Pca2_1 Hf₀.₅Zr₀.₅O₂(001) ferroelectric capacitor with RuAl(110) top and bottom electrodes in short circuit, 8 cation planes thick, ordered alloy, CsCl-type RuAl strained to fit the film, abrupt single-domain model, polarization counted from cubic fluorite, with 1/2 O removed for each outermost cation at its top interface, polarized toward the top interface
functional: LDA on r2SCAN+rVV10 geometries
remark: not checked against measurements; includes any change in the interface's reconstruction
uncorrected oxygen removal energy at the stoichiometric interface with respect to O₂ at 0 K: 4.25 eV per O removed